Simulation summary

r2SCAN predicts that MgBe$_{4}$S$_{2}$Se$_{3}$ (Imm2) has an effective mass of electrons of 0.41 m_0.

r2SCAN predicts that ScAsO$_{4}$ (I4$_{1}$/a) has a volume per atom of 10.3 A^3/atom.